Computed values

With r²SCAN+rVV10, we obtain for tetragonal HfO2 (P42/nmc) (clamped to the polar phase's (101) plane at +3% biaxial strain, in its own lowest orientation) (remark: the tetragonal cell is distorted, and is tetragonal only on average) an average in-plane stress (positive = tensile, negative = compressive) of 2.5 GPa.
Calculations on La-doped tetragonal (P42/nmc) Hf0.5Zr0.5O2 with La on 12.5% of cation sites and compensating vacancies on 3.12% of O sites (clamped to the polar phase's (111) plane at +2% biaxial strain, in its own lowest orientation, one quasi-random Hf14Zr14La4O62 cell) with r²SCAN+rVV10 (remark: the tetragonal cell is distorted, and is tetragonal only on average) yield an average in-plane stress (positive = tensile, negative = compressive) of 3.8 GPa.
With r²SCAN+rVV10, we obtain for Mg-doped m-Hf0.5Zr0.5O2 (P21/c), 3.12 cat% Mg, with 1.56% compensating O vacancies (clamped to the polar phase's (001) plane at +3% biaxial strain, in its own lowest orientation, one quasi-random Zr16Hf15MgO63 cell) an average in-plane stress (positive = tensile, negative = compressive) of 3.8 GPa.
Calculations on Gd-doped tetragonal (P42/nmc) ZrO2 with Gd on 12.5% of cation sites and compensating vacancies on 3.12% of O sites (clamped to the polar phase's (001) plane at 0% biaxial strain, in its own lowest orientation, one quasi-random Zr28Gd4O62 cell) with r²SCAN+rVV10 (remark: the tetragonal cell is distorted, and is tetragonal only on average) yield an average in-plane stress (positive = tensile, negative = compressive) of 2.3 GPa.
With r²SCAN+rVV10, we obtain for La-doped m-HfO2 (P21/c), 6.25 cat% La, with 1.56% compensating O vacancies (clamped to the polar phase's (001) plane at +2% biaxial strain, in its own lowest orientation, one quasi-random Hf30La2O63 cell) an average in-plane stress (positive = tensile, negative = compressive) of -0.4 GPa.